Computed values

We ran r2SCAN meta-GGA on rock-salt BaO and found that its volume is 21.3 Å³/atom.